- short-circuited Ru(0001)/ZrO2(001)/Ru(0001) capacitor with a polar Pca2_1 film, 8 cation planes thick, hcp Ru strained to fit the film, abrupt single-domain model, polarization counted from cubic fluorite, polarized from bottom to top, with one O moved from the film's outermost layer into the electrode at the bottom interface, one per 80 Å², neutral cell: r2SCAN+rVV10 (remark: not checked against measurements; the electrode is strained by up to 5.5%) shortest vacancy–Zr distance after geometry optimization 2.17 angstrom, shortest vacancy–Ru distance after geometry optimization 1.94 angstrom, shortest vacancy–O distance after geometry optimization 2.10 angstrom, relaxed O–Ru nearest-neighbor distance of the moved O 1.99 angstrom, distance from the moved O to the nearest O (after relaxation) 2.35 Å
- a-InGaZnO (In:Ga:Zn = 10:1:1), In atom (bonded to 5 O; to 6 O without the defect; 2.12 Å from the defect) at an O vacancy (charge 0; the missing O was bonded to 4 In; nearest metals In at 1.4 Å, In at 2.1 Å, In at 2.2 Å, In at 2.5 Å and In at 3.8 Å): r²SCAN (remark: such values missed their lab check, which had only other elements; a learned potential made the glass; it may ionize in a larger cell; the sign means little, as η is near 1) C_Q(¹¹⁵In) -148 MHz, electric-field-gradient (EFG) asymmetry η 0.94
- rutile (TiO2), Au dopant on a Ti site (Au_Ti), net spin 0 μB at charge +1 and 1 μB at charge 0: DD-r2SCAN (remark: one charge is never the lowest (negative U); depends on the cell's size; the host also self-traps holes; a lower state was found; such values missed their lab check) vertical optical emission energy, defect to valence band, charge 0 before capture 0.74 eV, E_opt (vertical), hole photoionization to the valence band from charge +1 2.79 eV
- Ta(NH2)I5* → Ta(NH)I5* + H* on the N-terminated ε-TaN(10-11) surface: r2SCAN+rVV10//rev-vdW-DF2 (remark: this method puts whole depositions too far uphill; may include the slab's own magnetism; a pose with a barely broken bond is lower) ΔE_rxn (species adsorbed separately) -0.75 eV
- a free-standing (0001) film of 10 cation layers cut from wurtzite (P63mc) ZnO, 2×2 cell, with 2 × (F⁻ added on the positive face and H⁺ added on the negative face) per 36 Å² cell: r2SCAN+rVV10 (remark: not checked against measurements) average nearest-neighbour bond length in cation plane 7 starting from the polarisation's positive face 1.971 angstrom, average nearest-neighbour bond length in cation plane 8 starting from the polarisation's positive face 1.971 angstrom, average nearest-neighbour bond length in cation plane 9 starting from the polarisation's positive face 1.972 angstrom, average nearest-neighbour bond length in cation plane 10 starting from the polarisation's positive face 1.956 angstrom
- a-InGaZnO (In:Ga:Zn = 2:1:2), In atom (bonded to 6 O; 2.95 Å from the defect) at interstitial H (charge -1; as a hydroxyl; nearest metals Zn at 2.4 Å, Zn at 2.5 Å, In at 2.7 Å, In at 2.9 Å and In at 3.0 Å): HSE06 on r2SCAN geometries (remark: such values missed their lab check, which had only other elements; a learned potential made the glass; it may ionize in a larger cell; metals trap two of the electrons, and in HSE06 such forms are almost never as stable as charge +1; includes a lasting rearrangement of the glass) C_Q(¹¹⁵In) 236 MHz
- zinc-blende Si0.5Ge0.5 (No. 216), Cr dopant on a Si site (Cr_Si), an ordered alloy, charge 0, spin 1, about Td symmetry, nucleus: Ge with 3 Si at 2.39 Å and 1 Cr at 2.48 Å, 2.48 Å from the atom with the most spin, mean of 4 alike: PBEsol on HSE06 geometries (remark: may be spin-contaminated; the isotropic part lacks core polarization) ⁷³Ge isotropic HF parameter a 23.0 MHz, anisotropic ⁷³Ge hyperfine coupling constant b (A∥ = a + 2b) 2.75 MHz
- PdSi (No. 62), MnP-type structure, axes b < a < c, in tension along [001], other stresses relaxed: PBEsol (remark: the same calculation in r2SCAN missed its lab check) ideal strength in tension (first peak of the true stress vs. strain curve) 11.6 GPa
- cubic SrTiO3, Au dopant on a Ti site (Au_Ti): DD-RSH-CAM (remark: spin-orbit coupling matters here, and is left out; less sure for a partly filled d or f shell) ε(1+/1-) − Ev 2.14 eV, Ec − ε(1+/1-) 2.12 eV
- fluorinated monoclinic HfO2(-111), with 18.3 F per nm², N atom (bonded to 2 C and Sn; one of 2 alike) of intact adsorbed Sn(NMe2)4, coverage 0.76 per nm²: r2SCAN+rVV10 (remark: the surface is metastable, as it has a lower form; a bond of the surface opens) smallest bonded N–C distance 1.45 angstrom, maximum bond distance r_max(N–C) 1.46 angstrom, bonded N–Sn distance 2.01 angstrom, height z (z = 0 at the top heavy atom of the adsorbate-free surface) 3.9 angstrom
- the transition state of the gas-phase silylation IrCl(CO)3 + SiHCl3 → Ir(SiCl3)(CO)3 + HCl, singlet path, step 1 of 2: ωB97X-D3(BJ) r(H–Cl) for the bond made in the reaction 2.74 angstrom, Mayer bond index of the H-Cl bond that the reaction creates 0.00
- amorphous SiO2 with a surface OH concentration of 4.1 × 10¹⁴ cm⁻², etch step (*O)SiF3 + H(g) → *OH + SiF3(g) (H• breaking the last Si-O back bond, from the O side; once the site has reacted with 2 HF), at a site with one Si that starts bonded to F at 1.56, F at 1.57, F at 1.57 and O at 1.60 Å, whose 1.60 Å bond breaks, 1.45 nm² cell: r2SCAN+rVV10 (remark: one patch of a glass that a learned potential made; one site of one small amorphous model; the surface is metastable, as it has a lower form) zero-point vibrational energy (ZPVE) correction to the pre-reaction adsorption energy 0.04 eV, ΔE_ZPE (separated reactants → separated products) 0.21 eV
- an intermediate of the gas-phase insertion HfI4 + GeH2 → Hf(GeH2I)I3, singlet, with both the old and the new bonds, off the path: ωB97X-D3(BJ) S_rel (298 K, 1 bar, separated reactants as zero) -153.5 J/(mol K), length of the extra hafnium-hydrogen bond connecting the two reaction partners 2.10 angstrom, Mayer bond order of the additional Hf–H bond between the two reactants 0.29, Hirshfeld fragment charge (first reactant) -0.07 e
- α-Al2O3(0001) bearing 15.3 bridging OH per nm² (hydroxylated), reaction O-SiH2(NHtBu)* + H2O → O-SiH2(OH)* + tBuNH2 (co-reactant's ligand exchange; following O-H* + SiH2(NHtBu)2 → O-SiH2(NHtBu)* + tBuNH2; the grafted Si is bonded to one O of the surface), 1.37 nm² cell: HSE06-D3(BJ)//r2SCAN+rVV10 (remark: not checked against measurements) E_ads before reaction (negative = bound) -0.61 eV, E_rxn (non-interacting reactants to non-interacting products) -0.18 eV, reaction energy from separated reactants to separated products at the most favorable site found -0.32 eV, reaction energy from isolated reactants to adsorbed products (before desorption) -0.89 eV, energy required to desorb the gaseous product 0.70 eV
- a-InGaZnO (In:Ga:Zn = 3:2:1), O atom (bonded to 2 In and 1 Ga; 3.22 Å from the defect) at interstitial H (charge +1; as a hydroxyl; nearest metals Ga at 2.4 Å, Ga at 2.6 Å, Ga at 2.6 Å, In at 2.6 Å and In at 2.9 Å): r²SCAN (remark: such values missed their lab check; a learned potential made the glass) NQCC C_Q for ¹⁷O 4.89 MHz, electric-field-gradient (EFG) asymmetry η 0.37
- bare CoSi2(111), ending in a Si-Co-Si trilayer, ordered monolayer of the carboxylic acid C9H18O2 (R-COOH → RCOO* + ½ H2, R = octyl), 5.47 molecules per nm², 2 per cell: rev-vdW-DF2 (remark: this kind of calculation missed its lab check; such tilts were far too large; includes a rearrangement of the surface) average tilt of the tails away from the perpendicular to the surface 7.5 °
- SnH2(CH3)2 + AlH3 → SnH3(CH3) + AlH2(CH3) (gas-phase ligand exchange): ωB97X-D3(BJ) r_Sn–H (new bond in product 1) 1.71 angstrom, Sn–H Mayer bond order in the first product (new bond) 0.95, charge on Sn in the first product from Hirshfeld population analysis 0.39 e, newly formed Al–C bond distance in product 2 1.95 angstrom, second-product Mayer bond order for the newly created Al–C bond 1.07, partial atomic charge of aluminum in the second product (Hirshfeld method) 0.52 e
- vacant O site in amorphous In–Ti oxide (In:Ti = 5:1), 19 sampled sites that can trap electrons, Fermi level at the conduction band minimum: HISS (remark: a learned potential made the glass; not checked against measurements; single trapped electrons weren't searched, and may be lower in hybrids) proportion of sites with equilibrium charge state +2 68 %, proportion of sites with equilibrium charge state 0 32 %
- Zn at the coincidence-site interface formed by joining Mo(110) to Ti(0001), substituting on the most open Mo site, one solute atom per 1.05 nm², matched at 15:14 surface cells, rotated by 0.4°, Ti strained by 1.4% and -0.6%: r²SCAN (remark: not checked against measurements; an idealized interface, with no sites tried inside the Ti; the partner has distorted; may depend strongly on the coverage) segregation energy relative to a substitutional site in bulk Mo (negative = favorable segregation) -0.19 eV
- gaseous SiCl2(NMe2), name: dichloro(dimethylamido)silicon: binary-encounter-Bethe (BEB) theory on Hartree-Fock orbitals with an ωB97M-V threshold (remark: this method missed its lab check) total electron-impact ionization cross section at the peak 16.3 Å²
- lanthanum interstitial in amorphous WSi2, relaxed from the largest voids, mean over sites: RPBE on r2SCAN geometries (remark: not checked against measurements; a learned potential made the glass) solution energy with bulk lanthanum as the reference state -0.39 eV
- atomic H adsorbed on Al/Ni-terminated NiAl(110) precovered with 3.0 (EtCp) per nm², 1.64 nm² cell: r2SCAN+rVV10//rev-vdW-DF2 (remark: the same calculation in rev-vdW-DF2 missed its lab check on clean surfaces) formation energy relative to H2(g) -0.47 eV
- amorphous In-Ga-Zn oxide (In:Ga:Zn = 1:2:1), Ga atom (bonded to 4 O at 1.80 to 1.88 Å), defect-free, quenched sample 8: r²SCAN (remark: such values missed their lab check; a learned potential made the glass; the sign means little, as η is near 1) C_Q (e²qQ/h) of ⁷¹Ga -19.6 MHz, electric-field-gradient (EFG) asymmetry η 0.94
- amorphous Ga-Zn oxide (Ga:Zn = 5:1), O atom (neighbours Ga at 1.81 Å (which has 3 O), Ga at 1.88 Å (4 O), Ga at 1.97 Å (5 O); 1.96 Å from the defect) at an O vacancy with one H 2.3 Å away (charge 0; as H on metal; the missing O was bonded to 3 Ga; the metals nearest to the vacant site are Ga at 1.6 Å, Ga at 1.7 Å, Ga at 1.9 Å, Zn at 3.2 Å and Ga at 3.3 Å): LAK on r2SCAN geometries (remark: a learned potential made the glass; this form is never the stable one in HSE06) s-like net spin within the atom's PAW radius 0.005 electrons, p-electron spin moment of the atom within its PAW sphere 0.082 electrons
- 2H-MoS2, C dopant on a S site paired with a C dopant on a S site (C_S–C_S), 2H polytype, at the measured lattice, charge -2, D3h symmetry, local vibrational mode: the 3rd highest of 4, shared by the defect's C and C, 2-fold degenerate: HSE06 harmonic vibrational frequency 708 cm⁻¹
- Mo(110) covered by a half-monolayer O adlayer in threefold hollows, (2×1) periodicity, one impact of a neutral 25 eV Xe atom, incident along the normal, on a line that passes 0.97 Å from Mo 0.1 Å below the top and 1.70 Å from Mo at the top, slab at 0 K, depths below the host's highest atom, negative above it: r2SCAN molecular dynamics (remark: one trajectory, not a mean) instantaneous projectile kinetic energy (t = 1.3 fs) 25.06 eV, instantaneous projectile kinetic energy (t = 11.6 fs) 25.07 eV, instantaneous projectile kinetic energy (t = 22.3 fs) 24.90 eV, instantaneous projectile kinetic energy (t = 33.1 fs) 24.04 eV, instantaneous projectile kinetic energy (t = 44.3 fs) 19.35 eV, instantaneous projectile kinetic energy (t = 52.2 fs) 10.87 eV
- perovskite-type CaTiO3 in which 1 Ca are replaced by Bi and 1 Ca by K, per 8 formula units, lowest arrangement found, stress-free, space group Pm, pseudocubic axes a ≤ b ≤ c: PBEsol (remark: not checked against measurements; the perovskite cell's tilts and polarity may come from its cation order; functionals give different space groups) average bond angle at anions shared by neighboring octahedra 155.9 °, largest absolute difference between a cell angle and 90° 0.1 °
- tetragonal BaTiO3, Si dopant on an O site (Si_O), on the 1b site with 2 Ti neighbours at a mean 2.05 Å: DD-RSH-CAM (remark: the perfect host is probably unstable at 0 K; a lower state may be missing) ε(2+/1+) − Ev 3.71 eV, Ec − ε(2+/1+) 0.61 eV
- a-InGaZnO (In:Ga:Zn = 2:1:1), O atom (neighbours Ga at 1.87 Å (which has 5 O), In at 2.08 Å (4 O), In at 2.21 Å (5 O); 1.61 Å from the defect) at an O vacancy (charge +2; the missing O was bonded to 2 In, 1 Ga and 1 Zn; nearest metals In at 2.1 Å, Ga at 2.4 Å, In at 2.7 Å, Zn at 2.7 Å and In at 3.5 Å): LAK with a full core hole on r2SCAN geometries (remark: such values missed their lab check; a learned potential made the glass) ΔE_onset (O K-edge XAS, relative to the same atom without the defect) -0.13 eV, O K-edge NEXAFS centroid shift referenced to the same atom without the defect -0.23 eV
- amorphous Al2O3 on amorphous In3GaZn2O8, Al atom (bonded to 4 O at 1.77 to 1.82 Å; 2.1 Å from the defect's centre; 2.8 Å into the amorphous Al2O3 from the interface) at an O vacancy (charge +2; 3.3 Å into the amorphous Al2O3 from the interface) in a stack: PBEsol ΔSCF on HSE06 geometries (remark: atoms' shifts narrowly missed their lab check; one small model of the interface; includes a wider rearrangement of the stack; the frozen core made Al's shifts 12% off in test molecules) Al 2p core-level shift relative to the same atom in the defect-free structure 0.89 eV, initial-state term of ΔEB(Al 2p) relative to the same atom in the defect-free model 0.89 eV, contribution of final-state screening to the aluminum 2p XPS shift compared with the same atom without the defect 0.00 eV
- CHCOH on Rh(100): r2SCAN+rVV10//rev-vdW-DF2 (remark: the same calculation in rev-vdW-DF2 missed its lab check) adsorption energy ΔE_ads (exothermic negative) -4.36 eV, formation energy relative to CH4(g), H2O(g) and H2(g) 1.63 eV
- ordered Hf0.5Zr0.5O2 (No. 7), Ta dopant on a Hf site (Ta_Hf), polar orthorhombic phase, Hf and Zr in alternate (001) planes, charge -2, spin 1/2, about C1 symmetry, nucleus: Hf with 7 O at 2.06 to 2.44 Å, 3.13 Å from the atom with the most spin: HSE06 (remark: this charge is never the stable one) net unpaired spin inside the atomic Voronoi polyhedron 0.073 electrons, spin-up minus spin-down s occupation in the atom's PAW sphere 0.001 electrons, atomic p spin population ρp (PAW sphere) 0.002 electrons, integrated d spin density inside the atomic PAW sphere 0.045 electrons